DFT results

Q: What does rev-vdW-DF2 give for the transfer of one H atom from adsorbed Cp to the Mo(111) surface to leave adsorbed cyclo[CCHCHCHCH] (remark: this method missed its lab check)?
A: The activation barrier from the adsorbed reactant is 0.94 eV.

Q: What does rev-vdW-DF2 give for SiBr4* → SiBr3* + Br* on the Si-terminated Mo3Si(110) surface (remark: this method missed its lab check; DFT didn't follow the whole path)?
A: The activation barrier from the adsorbed reactant is 0.09 eV and the energy of the transition state relative to the gas-phase reactant is -0.57 eV.

Q: What does r2SCAN+rVV10//rev-vdW-DF2 give for the bond-breaking step that turns adsorbed SiClI into adsorbed SiCl plus iodine adatom on Co/Si-terminated CoSi(100) (remark: the same calculation in rev-vdW-DF2 missed its lab check; the slab's lower magnetic state isn't used)?
A: The activation barrier from the adsorbed reactant is 0.33 eV.

Task: estimate the r2SCAN+rVV10//rev-vdW-DF2 result for the reaction Zr(Cp)* → Zr* + (Cp)* on Si-terminated ZrSi2(021) (axes c < a < b) (remark: the same calculation in rev-vdW-DF2 missed its lab check; the saddle has no imaginary mode on a rigid slab; the surface itself rearranges; DFT didn't follow the whole path).
Answer: activation barrier from the adsorbed reactant 3.18 eV

Task: estimate the rev-vdW-DF2 result for splitting of AlH(CH2CHCH2)* into AlH* + CH2CHCH2* on the mixed aluminum/nickel-terminated NiAl(110) surface (remark: this method missed its lab check).
Answer: activation barrier from the adsorbed reactant 0.66 eV

Task: estimate the r2SCAN+rVV10//rev-vdW-DF2 result for the reaction CCHCCHCC* → CCHCC* + CHC* on Ru(10-15) (remark: the same calculation in rev-vdW-DF2 missed its lab check).
Answer: activation barrier from the adsorbed reactant 0.97 eV

Task: estimate the RPBE//rev-vdW-DF2 result for the bond scission of adsorbed CH3CHCHC that gives CH3CCHC* and H* on nickel (111).
Answer: activation barrier from the adsorbed reactant 0.72 eV

Q: What does RPBE//rev-vdW-DF2 give for the elementary step Al(N(CH3)2)Br* → N(CH3)2* + AlBr* on Al3Ti(110) (Al termination)?
A: The activation barrier from the adsorbed reactant is 0.92 eV.

Task: estimate the RPBE//rev-vdW-DF2 result for the bond-breaking step that turns adsorbed CH3C(CH2)OH into adsorbed CH3C(CH)OH plus hydrogen adatom on Co/Si-terminated CoSi2(110).
Answer: activation barrier from the adsorbed reactant 0.78 eV and energy of the transition state relative to the gas-phase reactant 0.45 eV

Q: What does rev-vdW-DF2 give for CNH2(ads) → CNH(ads) + H(ads) on Al-terminated γ-TiAl(110) (remark: this method missed its lab check)?
A: The activation barrier from the adsorbed reactant is 1.18 eV.

Task: estimate the r2SCAN+rVV10//rev-vdW-DF2 result for the reaction Cu(CF3C(O)CC(CF3)O)* → Cu* + CF3C(O)CC(CF3)O* on Al-terminated θ-CuAl2(001) (remark: the same calculation in rev-vdW-DF2 missed its lab check).
Answer: activation barrier from the adsorbed reactant 0.50 eV

Q: What does r2SCAN+rVV10//rev-vdW-DF2 give for the splitting of surface-bound SiHF2 into surface-bound SiHF and one fluorine adatom on the molybdenum/silicon-terminated (110) face of tetragonal MoSi2 (remark: the same calculation in rev-vdW-DF2 missed its lab check)?
A: The activation barrier from the adsorbed reactant is 0.87 eV.